Calculated properties

[rev-vdW-DF2] Al(CH3)F2 adsorbate on Ni2Al3(10-11), Al-terminated: shortest Al(adsorbate)–Al(surface) bond length = 2.54 angstrom, closest F(ads)–Al(surf) contact = 1.87 angstrom, r(Al–C) within the adsorbate = 1.95 angstrom, r(C–H) within the adsorbate = 1.10 angstrom, r(Al–F) within the adsorbate = 1.88 angstrom